First-principles data

With TM, we obtain for the neutral germanium vacancy (V(Ge)) (site 2 of 3) in SrGe2 [Pnma] (24-atom host supercell) (remark: doubtful: the moment doesn't fit the electron count, so bands are partly filled on this k-mesh) a net μ_spin per cell of 1.75 μB and a maximum site-projected spin moment of 0.149 μB.

With r2SCAN, we obtain for a neutral C interstitial in Ca2PtPd3Al4 [P-4m2] (30-atom cell) a maximum atomic displacement in the host lattice of 0.481 Å.

With r2SCAN, we obtain for RuPtAl4 [R-3m] an average DOS within approximately ±0.4 eV of the Fermi level of 0.428 states/eV per atom.

With EAM (force field), we obtain for Zr2Pd3NiAl2 [P3m1] a volume per atom of 18 Å³ per atom.

With PBEsol, we obtain for the neutral nitrogen vacancy (V(N)) in Zr3TaC2N2 [R-3m] (32-atom host supercell) an average DOS within approximately ±0.4 eV of the Fermi level of 0.292 states/eV per atom.

With BLYP, we obtain for PdAg3 (100) [Pmmn] (4.7 Å thick layer) a calculated bandgap of 0.0 eV.

With r2SCAN, we obtain for MnGaGe (001) [I4/mmm] (11.5 Å thick layer) (remark: doubtful) a surface energy σ of 1.0 J m-2.

With optB88-vdW, we obtain for Zr3N2 [R-3c] an average DOS within approximately ±0.4 eV of the Fermi level of 0.515 states/eV per atom.

With r2SCAN, we obtain for tellurium-site antimony (Sb(Te)) (site 4 of 4) in Cd3Zn5S4Te4 [P3m1] (1/12 substitution) (remark: doubtful: the moment doesn't fit the electron count, so bands are partly filled on this k-mesh) a net μ_spin per cell of 0.553 μB and a maximum site-projected spin moment of 0.104 μB.

With r2SCAN, we obtain for the neutral oxygen vacancy (Vac(O)) (next to 1 Mo) in Sr4MoVO8 [Cmmm] (28-atom cell, μi = μi(pure element)) an E_f of 6.0 eV.

With HSE06, we obtain for CaFeNiSi2 (100) [I-4m2] (5.8 Å thick layer) an average DOS within approximately ±0.2 eV of the Fermi level of 0.269 states/eV per atom, a spin polarisation in the vicinity of the Fermi level of 34.82 % and a maximum site-projected spin moment of 2.838 μB.

With PBEsol, we obtain for Ru3RhAl4 [I4/mmm] an elastic stiffness constant C33 of 355.4 GPa, an elastic stiffness constant C44 of 129.7 GPa, a Poisson's ratio νH in the Hill approximation of 0.271, a longitudinal sound velocity vl (polycrystalline) of 6.809 km s⁻¹, a polycrystalline transverse sound velocity of 3.817 km s⁻¹ and an elastic Debye temperature θD of 535.9 K.

Calculations on PdCuZnAl [P4mm] with HSE06 yield an average DOS within approximately ±0.2 eV of the Fermi level of 0.227 states/eV per atom and an avg. Fermi velocity vF of 12.11 10⁵ m/s.

With r2SCAN, we obtain for Au5Cu6Zn [Immm] a volume per atom of 14 Å³ per atom.

With OFR2, we obtain for Sb substituting for Te in MoSeTe [P63mc] (12.5% Sb) a calculated energy of the lowest unoccupied state relative to the highest occupied state of 0.000 eV.

With PBEsol, we obtain for a neutral Pt vacancy in Ca2Pt3Zn [R-3m] (24-atom cell, from the pure elements) an E_f of 2.5 eV.

With vdW-DF, we obtain for the (100) surface of Li2RuSnO6 [Pnn2] (7.4 Å film) (remark: doubtful: the smearing may have much effect on the result) a maximum site-projected spin moment of 1.751 μB.

With MS1, we obtain for Cl substituting for Se in BaLaCuS2Se [Cmcm] (1 in 6) (remark: doubtful: it includes the strain energy of another functional's geometry) a substitutional energy of 0.5 eV.

Calculations on silicon-site lead (Pb(Si)) in La2Ru2GeSi [P4mm] (1/4 substitution) with r2SCAN yield an a-axis length of 4.338 Å, a c-axis lattice parameter of 7.188 Å, a mean dopant-site bond length (CN = 4) of 2.762 Å and a relative variation of the volume per atom of 3.046 %.

With HSE06, we obtain for PdAuIn2 (110) [Fm-3m] (7.0 Å thick layer) a workfunction of 4.5 eV.

Calculations on sulfur-site chlorine (Cl(S)) in In6Se5S [P3m1] (1/4 substitution) with r2SCAN+D3(BJ) yield an a-axis length of 4.012 Å, a c-axis lattice parameter of 25.14 Å, a mean dopant-site bond length (CN = 3) of 2.754 Å and a relative variation of the volume per atom of 0.703 %.

Calculations on V12AlGaN2 [R-3] with SevenNet-0 (machine-learned potential) yield an E_f of -0.4 eV/atom.

Calculations on AuAg2In (100) [I-4m2] (6.3 Å thick layer) with r2SCAN yield a workfunction of 4.3 eV.

Calculations on Li2PtO3 [C2/m] with PBEsol yield an electron effective mass m* of 1.22 m0.